With r²SCAN, we obtain for W in #223 (A15 structure, in tension along [110], other stresses relaxed) (remark: past the first instability in r2SCAN) an elastic strain energy per atom under a tensile strain of 17.5% of 355.9 meV per atom, an elastic strain energy per atom under a tensile strain of 20% of 437.6 meV per atom, an elastic strain energy per atom under a tensile strain of 22.5% of 518.6 meV per atom and an elastic strain energy per atom under a tensile strain of 25% of 597.3 meV per atom.